DFT results

compound  symmetry  theory  minimum optical phonon frequency ω_min at the Γ point (imaginary modes negative) [cm⁻¹]
C4Hf3Si2W3  No. 156  SevenNet-l3i5 (machine-learned potential)  46.56
Co3PdPt2  No. 156  EAM (force field)  49.60